* TaNbW6 [Imm2], (100) surface, 7.9 Å film: HSE12s theoretical band gap 0.00 eV
* BaPdP [P-6m2], (11-20) surface, 10.4 Å film: DFT-PBEsol theoretical band gap 0.00 eV
* GeSi₂(110) [I4₁/amd, No. 141], 8.3 Å film, hydrogen-capped: DFT-r2SCAN theoretical band gap 1.72 eV
* cobalt germanide Co₃Ge₂ [R3̄m, No. 166]: DFT-PBEsol theoretical band gap 0.00 eV
* Zr-Rh-Pd-Al compound Zr₃RhPd₂Al₃ [P6̄2m, No. 189]: DFT-HSE06 theoretical band gap 0.00 eV
* barium calcium molybdenum oxide Ba₂CaMoO₆ [C2/m, No. 12], (010) slab, 5.9 Å film: DFT-HSE06 theoretical band gap 3.79 eV
* gold oxide AuO [P2₁/c, No. 14], (110) slab, 10.9 Å film: WC theoretical band gap 0.00 eV
* Cd₂SeTe(010) [Cm, No. 8], 11.1 Å film: DFT-HSE06 theoretical band gap 2.07 eV
* InMo₄GeC₂(112̄0) [P6̄m2, No. 187], 7.8 Å film: DFT-r2SCAN theoretical band gap 0.00 eV
* Ba-Ca-Mg compound Ba₆CaMg [I4/mmm, No. 139], (100) slab, 12.7 Å film: DFT-PBEsol theoretical band gap 0.00 eV
* Ta-Au compound Ta₃Au [P4/mmm, No. 123]: DFT-HSE06 theoretical band gap 0.00 eV; vs experimental value: Ta3Au (A15, Pm-3n): band gap = 0 eV (a metal, no gap)
* barium zirconium oxide Ba₂Zr₃O₈ [C2/m, No. 12], (110) slab, 5.7 Å film: HSEsol theoretical band gap 4.76 eV
* Ga₅PSb₄(100) [Imm2, No. 44], 6.3 Å film: DFT-PBEsol (remark: doubtful: the gap is so narrow that the bands may be crossed or inverted) theoretical band gap 0.04 eV
* Ru-Ni compound RuNi [P3m1, No. 156], (112̄0) slab, 7.9 Å film: HISS theoretical band gap 0.00 eV
* mercury zinc telluride Hg₃Zn₂Te₅ [C2, No. 5], (100) slab, 15.0 Å film: HISS theoretical band gap 1.88 eV
* Al₂In₃As₄Sb(010) [Imm2, No. 44], 6.4 Å film: DFT-HSE06 theoretical band gap 0.44 eV
* Nb-Au compound Nb₄Au [C2/m, No. 12]: HSEsol theoretical band gap 0.00 eV
* ullmannite-type IrSbS(001), 6.0 Å film: DFT-HSE06 theoretical band gap 1.00 eV
* platinum tin molybdenum sulfide PtSnMoS₆ [C2, No. 5]: GW (G0W0 from PBEsol) theoretical band gap 0.45 eV
* Sr₂ZnPBi(010) [P2₁/m, No. 11], 4.5 Å film: DFT-HSE06 theoretical band gap 1.60 eV
* Ca-Ag-In compound CaAg₂In [Fm3̄m, No. 225], (110) slab, 7.3 Å film: DFT-HSE06 theoretical band gap 0.00 eV
* calcium magnesium germanide CaMgGe [Pnma, No. 62]: DFT (LDA) theoretical band gap 0.00 eV
* calcium zinc germanide CaZn₃Ge₂ [C2/m, No. 12], (100) slab, 21.5 Å film: HSE12s theoretical band gap 0.00 eV
* Ta-Sn-Au compound Ta₆SnAu [Pm3̄, No. 200]: DFT (LDA) theoretical band gap 0.00 eV